First-principles data

| Compound | Case | Functional | Remark | log10 of the site-normalized net reaction rate in s⁻¹ at 150 °C, with competing channels neglected | log10 of the site-normalized net reaction rate in s⁻¹ at 250 °C, with competing channels neglected | log10 of the site-normalized net reaction rate in s⁻¹ at 350 °C, with competing channels neglected |
|---|---|---|---|---|---|---|
| amorphous Si3N4 with 4.3 NH2 and 4.3 NH per nm² | reaction [C2H3O2]* + HfCp2Me2 → Me* + [C2H3O2]Hf(C5H5)2Me (HfCp2Me2 = bis(cyclopentadienyl)dimethylhafnium) at a full inhibitor layer of acetic acid (bound by AcOH + NH2* → C2H3O2* + NH3; 4.3 per nm²), less one molecule per cell,, 1.16 nm² cell, gas at 10 Pa | transition-state theory on rev-vdW-DF2//r²SCAN+rVV10 | not checked against measurements; its edge-sharing tetrahedra may be unusually reactive; one patch of a glass that a learned potential made; the slab has a lower form; with estimated vibrations | -19.5 | -16.4 | -14.3 |
| amorphous SiO$_{2}$ film surface with an areal OH density of 4.1/nm² | reaction O-H* + Hf(NMe2)4 → O-Hf(NMe2)3* + HNMe2 (Hf(NMe2)4 = tetrakis(dimethylamido)hafnium) at a full inhibitor layer of tris(dimethylamino)(methyl)silane (bound by SiMe(NMe2)3 + H* → SiC5H15N2* + C2H7N; 1.4 per nm²), less one molecule per cell,, supercell area 1.45 nm², p$_{gas}$ = 10 Pa | transition-state theory on r²SCAN+rVV10 | not checked against measurements; an upper limit; one patch of a glass that a learned potential made; other bonds change too; the slab has a lower form; with estimated vibrations | 4.1 | 4.1 | 4.0 |